Calculated properties

With PBEsol, we obtain for the band of the O-H stretch of OH bonded to Zr (the 3rd highest in wavenumber of 3 such; one mode per cell) at the reacting site before the step Zr-O-H* + Hf(NMe2)4 → Zr-O-Hf(NMe2)3* + HNMe2 (earlier: ZrCl4 binds at O-H and loses Cl as HCl, then H2O replaces the grafted group's Cl with OH, releasing HCl (three times)) on α-cristobalite SiO2(101) with 4.9 single silanols per nm² (1.6 nm² cell) (remark: not checked against measurements) an IIR per cell (E ⊥ surface) of 20 km/mol.